Simulation summary

1. TiWCo₃Ni₃ [Pmm2, orthorhombic]: DFT-PBE average volume per atom 12 Å3/atom
2. MoRuPt₄Si₆ [Pm, monoclinic], +3.38% shear, axes [010] and [001]: AM05 DOS within ~0.4 eV of E_F 0.291 states/eV per atom, strain energy 6.572 meV/atom, shear stress component 4.314 GPa
3. Si₈Ge₇C [F4̄3m, cubic], biaxially strained by -1% in the (001) plane: DFT (LDA) average volume per atom 19 Å3/atom
4. wurtzite CdS: DFT-PBE frequency of the lowest Γ-point optical mode (negative values denote imaginary frequencies) 42.63 1/cm
5. AlB₆N₇ [Fmm2, orthorhombic]: DFT (LDA) (remark: doubtful: it includes the strain energy of another functional's geometry) formation enthalpy -1.4 eV per atom
6. NaYPd₁₀ [P6/mmm, hexagonal], ε_[0001] = -0.8%, uniaxial: DFT-PBEsol a-axis length 5.225 angstrom, c lattice constant 8.714 angstrom, density 9.478 g/cm3, average nearest-neighbour interatomic distance 2.692 angstrom, shortest Na–X distance (X in the first shell) 3.017 angstrom, longest Na–neighbour distance in the first coordination sphere 3.017 angstrom
7. fluorite CeO₂: DFT-PBE a-axis length 5.464 angstrom, density 7.009 g/cm3, average nearest-neighbour interatomic distance 2.366 angstrom, minimum nearest-neighbour distance for Ce 2.366 angstrom [expt.: a = 5.413 Å (fluorite, powder, XRD), density 7.215 g/cm³]
8. C15 SrRh₂: DFT (LDA) average volume per atom 18 Å3/atom
9. HfZrN₂ [P6̄m2, hexagonal]: DFT-PBE a-axis length 3.174 angstrom, c lattice constant 5.471 angstrom, density 10.36 g/cm3, average nearest-neighbour interatomic distance 2.281 angstrom
10. WReS₄ [R3m, rhombohedral]: vdW-DF DOS within ~0.2 eV of E_F 0.664 states/eV per atom
11. MgCdZnS3 [P3m1]: MACE-MPA-0 (machine-learned potential) (remark: without LO-TO splitting) highest phonon wavenumber at q = 0 (without LO–TO splitting) 315 1/cm
12. CdO [Fm-3m], at 6 GPa: TPSS (remark: doubtful) DOS within ~0.2 eV of E_F 0.037 states/eV per atom